Within HSE06 (partly with r2SCAN force constants) + T-matrix and Boltzmann transport, Mg_Si in zinc-blende Ge0.5Si0.5 (ordered model, neutral, 2 unpaired electrons, 1e20 defects/cm³) (remark: the same calculation in r2SCAN missed its lab check; leaves out scattering by the defect's spin or reorientation; the change in the bonds probably reaches beyond the atoms calculated; rough, as its electronic state depends on the k-points; the real, disordered material conducts heat much less well) is found to have a relative reduction in κph (300 K) of 68 % and a 300 K thermal resistivity rise due to defects of 16 m K/kW.